DFT results

monoclinic CdCu2S3SeSi(010) in #8, 11.6 Å thick film; PBEsol; electron affinity χ: 4.25 eV
trigonal magnesium manganese iodide Mg2MnI6 in #162, free-standing 2D crystal, thickness 1 layer; r2SCAN; net magnetization: 0.56 Bohr magnetons per atom
orthorhombic As2S2Ti7 in #44, O at the S position, 1 out of 6; r2SCAN; near-Fermi-level density of states (DOS, window half-width ≈ 0.4 eV): 0.624 states/eV per atom
SrMg2Ag2Sn2 in R-3m; r2SCAN; cell volume per atom: 24.4 A^3/atom
La3P2S in P-3m1, (11-20) surface, 4.2 Å film; r2SCAN+SOC; E_surf: 1.09 J/m^2
YClBr2 in C2/m, sheet, 5 layers; optPBE-vdW; electron affinity χ: 3.71 eV
rhombohedral ordered BaIn1.5Ga0.5O4 in #166; PBEsol (remark: doubtful); direction-averaged hole mass mh (harmonic mean): 2.534 mₑ
monoclinic Fe-Co-Pd-Pt compound FeCo2Pd2Pt in #8; SevenNet-l3i5 (machine-learned potential) (remark: doubtful: the cell and its end members may not have kept one structure); enthalpy of mixing ΔH_mix from the P3m1 end members FeCo2Pd3 and FeCo2Pt3: -19.93 meV/atom
Ba2Ti2O5 in P4/mmm, Hf substituting for Ti, 1 in 8; r2SCAN+rVV10; near-Fermi-level density of states (DOS, window half-width ≈ 0.4 eV): 0.348 states/eV per atom
LaYInGa in P4mm, (110) surface, 10.4 Å film; r2SCAN+SOC; electron work function: 3.20 eV
tetragonal niobium nickel silicide NbNiSi(100) in #129, 3.5 Å thick film; PBEsol; electron work function: 4.35 eV
monoclinic ordered W0.25Mo0.75S0.75Te1.25 in #6; LDA (remark: doubtful: it includes the strain energy of another functional's geometry); formation enthalpy: -0.51 eV atom⁻¹
tetragonal ytterbium nickel silicide YbNi2Si2(100) in #139, 5.8 Å thick film; r2SCAN+SOC; electron work function: 4.07 eV
tetragonal Mn-Fe-Ni compound MnFe2Ni3(101) in #123, 4.8 Å thick film; SCAN+rVV10; electron work function: 4.42 eV
orthorhombic silver copper sulfide in #63, Se at the S position, 1 out of 8; PET-MAD-S 1.6 (machine-learned potential); ΔE_sub: 0.24 eV
trigonal titanium tungsten aluminum carbide Ti3WAl2C2 in #156, neutral W on the Al site (next to 6 Al and 6 Ti), supercell size: 32 atoms, reference: pure elements; LDA (remark: doubtful: it includes the strain energy of another functional's geometry); ΔEf: 2.36 eV